formula, symmetry, theory, mean atomic volume [Å³ per atom]
trigonal Pb₃SrTa₂Se₉, P-3m1, MACE-MPA-0 (machine-learned potential), 31.9